PBEsol+DMFT predicts that Al3Ni2CoZr2Hf [Amm2] (-1% biaxial strain parallel to (001)) has a largest long-lived d-shell local moment in the paramagnetic state of 0.143 μ_B, a max. d-shell μ_inst of 1.355 μ_B and a quasiparticle mass enhancement 1/Z of 1.124. B3PW91 predicts that CdLaPS [R-3m] (at the lattice parameters of LaZnPS) has a calculated band gap Eg of 2.2 eV. HSE06 hybrid DFT gives AlInNa2Se4 [I-4] a calculated band gap Eg of 3.0 eV. TPSS gives Al3Ga2Sc3P8 [Cmm2] (-1.6% biaxial strain parallel to (001)) a CBM effective mass of 0.36 mₑ. HSE06 hybrid DFT predicts that bismuth oxysulphide [Pnnm] (external pressure of 6 GPa) has a V/N of 17 A^3/atom. DFT-LDA gives Ru3NbO8 [C2/m] (external pressure of 5 GPa) a V/N of 10 A^3/atom. HSE06 hybrid DFT predicts that Co17La2 [R-3m] (remark: doubtful: it includes the strain energy of another functional's geometry) has a heat of formation of -0.1 eV per atom. MACE-MPA-0 (machine-learned potential) predicts that AuCu3InDy [R3m] has a heat of formation of -0.3 eV per atom. DFT (PBEsol) gives Al4Ni3Co [P4/mmm] a net magnetic moment μ of 0.1 μ_B/atom. r2SCAN meta-GGA gives Sn2Ge3STe4 [C2/m] (remark: doubtful: the gap is so narrow that the bands may be inverted) a CBM effective mass of 0.08 mₑ. GW (G0W0@r²SCAN) predicts that ordered Cs0.5Na0.5O [C2/c] has a calculated minimum direct band gap of 4.135 eV. MVS predicts that RhKSe2 [R-3m] ([0001] axis strained uniaxially by +2%) has a hole effective mass (harmonic mean over directions) of 1.327 mₑ. GFN1-xTB (tight binding) predicts that ordered Mo0.75W0.25Se2 [R3m] (remark: doubtful: it relaxed to a cell whose proportions differ from the given one's by over 8%) has a calculated band gap Eg of 1.2 eV. r²SCAN+rVV10 predicts that B4N2PSb [Cm] (under biaxial strain of -3% in the (100) plane, other dimensions fixed) (remark: doubtful) has an elastic strain energy of 30.86 meV/atom. r2SCAN meta-GGA predicts that ordered Ge0.8125Sn0.1875 [R3m] has a calculated density of 5.380 g/cm3, a mean nearest-neighbour distance of 2.504 angstrom, a cell parameter a of 4.139 angstrom, a unit-cell parameter c of 81.15 angstrom and an average distance from the Sn site to its 4 nearest neighbors of 2.597 angstrom. r2SCAN meta-GGA gives CoIr3 [Imm2] (ferromagnetic alignment) a net magnetic moment μ of 0.8 μ_B/atom. PET-MAD-S 1.6 (machine-learned potential) gives BiSbO4 [I41/amd] a compression modulus of 109 GPa. HSE06 hybrid DFT gives Pd2Si3 [P6_3/mmc] (at the lattice parameters of Pd2Ge3) an electronic DOS in a window of about ±0.2 eV centered on the Fermi energy of 0.253 states/eV per atom. SevenNet-l3i5 (machine-learned potential) gives enargite-type copper selenophosphate ([100] axis strained uniaxially by +2%) an elastic strain energy of 1.103 meV/atom and a uniaxial tensile stress (negative in compression) of 0.841 GPa. HSE06+D3(BJ) gives TeS2 [R-3m] a calculated band gap Eg of 0.8 eV. DFT (PBEsol) gives SrBaKO6At [F-43m] a lowest optical phonon frequency at Γ (imaginary shown as negative) of -177.4 cm^-1, a mean electronic dielectric constant ε∞ of 3.806, a polarization-averaged long-wavelength refractive index of 1.951 and an optical anisotropy Δn (ne − no) of 0.000. PET-OMat-S (machine-learned potential) predicts that Hf9Ta2NbO3 [P-3m1] (-0.75% uniaxial strain along [0001]) has a V/N of 18 A^3/atom. r²SCAN+SOC predicts that NiPt2Y [P4/mmm] has a net magnetic moment μ of 0.1 μ_B/atom. SevenNet-l3i5+D3(BJ) (machine-learned potential) gives Sr5B3O9F [Cm] a lowest optical phonon frequency at Γ (imaginary shown as negative) of 34.92 cm^-1. PET-OMat-S (machine-learned potential) gives Ru8W [I4/mmm] a V/N of 14 A^3/atom. SevenNet-0 (machine-learned potential) gives InNiRhMn [Pmmm] a lowest optical phonon frequency at Γ (imaginary shown as negative) of 80.73 cm^-1. DFT (PBEsol) predicts that CrV2Ti [Immm] has a polycrystalline shear wave velocity of 2.998 km/s and a θD^el of 424.8 K. HSE06 hybrid DFT predicts that ZrHfIn2F10 [Cm] has a calculated band gap Eg of 4.5 eV. SCAN gives tetragonal indium(II) telluride an onset of the high-absorption region (α ≥ 10/μm) of 1.815 eV, a reflectivity at 589 nm of 44.32 %, a refractive index n (λ = 589 nm) of 4.743, an extinction coefficient at 589 nm of 1.046, a refractive index n (λ = 193 nm) of 1.014 and an extinction coefficient at 193 nm of 2.199. DFT (PBEsol) predicts that Ga4Nb3 [Immm] has a compression modulus of 158 GPa. r2SCAN meta-GGA predicts that NbTaV2O8 [Cmm2] (nonmagnetic calculation) has a cell parameter a of 6.641 angstrom, a b of 6.622 angstrom, a unit-cell parameter c of 5.862 angstrom, a calculated density of 6.489 g/cm3 and a mean nearest-neighbour distance of 1.933 angstrom. r2SCAN meta-GGA predicts that In4Ti5 [I4/mmm] ([100], [001] shear strain component = +2.25%) has an electronic DOS in a window of about ±0.2 eV centered on the Fermi energy of 0.633 states/eV per atom, an elastic strain energy of 2.275 meV/atom and a tangential stress of 1.683 GPa.